Calculated properties

Calculations on interstitial O in amorphous InGaZnO4 of low density (5.53 g/cm³) (at a site where it rests at charge 0 as a peroxide ion, with O bonded to Ga at 1.99 Å, Zn at 2.10 Å, Zn at 2.43 Å, and O bonded to Zn at 1.98 Å, Zn at 2.01 Å) with DD-PBE0 (remark: a learned potential made the glass; not checked against measurements, and a related check on crystals missed; one site in one model) yield a transition level below conduction band (0/-2) of 1.48 eV and a transition level above valence band (0/-2) of 2.06 eV.